reaction Ru(Me-amd)2(CO)2* + O* → Ru(CH3NC(CH3)NCH2)(Me-amd)(CO)2* + OH* on Ru(0001) precovered with 5.0 O per nm², 1.59 nm² cell, Me-amd: N,N'-dimethylacetamidinate / r2SCAN+rVV10//rev-vdW-DF2 (remark: the same calculation in rev-vdW-DF2 missed its lab check on clean surfaces' barriers; the clean surface was searched harder than the layer; the clean surface's cell may differ in width) / energy of the transition state less that on the clean surface, both relative to the gas 1.64 eV
the reaction Ir(CH2CHCH2)3* → Ir(CH2CHCH2)2(CH2CCH2)* + H* on Ir(111) precovered with 5.6 NH per nm², 1.61 nm² cell / r2SCAN+rVV10//rev-vdW-DF2 (remark: the same calculation in rev-vdW-DF2 missed its lab check on clean surfaces' barriers; the layer has a lower arrangement that the search missed; the search may have missed a lower arrangement of the layer; it binds differently on the clean surface) / energy of the transition state less that on the clean surface, both relative to the gas 1.22 eV